Calculated properties

When Ta₂VFe₅B₂ (P4/mbm, no. 127) is calculated with r²SCAN, the logarithmic volume derivative of the magnetic moment is 8.26 and the bulk modulus B is 210 GPa.